formula & symmetry & system & theory & remark & result \\
\hline
monoclinic Ni$_{27}$MnO$_{28}$ & C2/m & - & r²SCANh & - & ρ 6.83 g/cm3; energy above the convex hull of competing phases 1 meV atom⁻¹ \\
monoclinic GeTeO$_{5}$ & P2$_{1}$/c & - & r²SCAN+rVV10 & - & bulk modulus K 158 GPa \\
tetragonal KLi$_{2}$SbTe$_{4}$ & I$\bar{4}$2m & - & r²SCAN+rVV10 & - & magnetic moment 0.00 μB/atom \\
IrCuGe2 & Pnnm & (010) surface & r2SCAN & on (010), nearest to Ir & H$_{2}$ dissociation barrier starting from the gas-phase molecule at the r2SCAN level 0.33 eV; energy of the H$_{2}$ dissociation transition state with the r2SCAN functional 0.33 eV \\
triclinic Tb$_{6}$NiBr$_{10}$ & P$\bar{1}$ & - & HSE06 & 4f levels left out & calculated energy gap 0.80 eV \\
tetragonal silver iodide (107) & I4/mmm & - & r²SCAN+rVV10 & perhaps lowered by a distortion & surface formation energy 0.25 J/m^2 \\
Li6CuAl2 & R-3m & (11-20) surface & r2SCAN & - & vacuum work function 3.02 eV \\
monoclinic Ca$_{4}$Cd$_{3}$ZnHf$_{8}$O$_{24}$ (102) & Pm & - & r2SCAN & - & surface formation energy 1.39 J/m^2 \\